Task: estimate the r2SCAN+rVV10 result for single Li atom on freestanding pristine monolayer WS2 in the 1H phase (in its adsorbed configuration) (remark: the spin state depends on the k-mesh).
Answer: m_Hirshfeld(Li) 0.00 Bohr magnetons and net magnetic moment (spin) 1 Bohr magnetons